formula & symmetry & method & electric field gradient V$_{zz}$ at K [×10²¹ V/m²] & η$_Q$(K) & unsigned quadrupole coupling constant (QCC) of K [MHz] & highest nuclear quadrupole resonance frequency of potassium [MHz] & electric field gradient V$_{zz}$ at Mo [×10²¹ V/m²] & η$_Q$(Mo) \\
\hline
potassium oxopentachloromolybdate(V) & Pnma & r2SCAN+U+rVV10 & 0.77 & 0.48 & 1.12 & 0.580 & -1.15 & 0.83 \\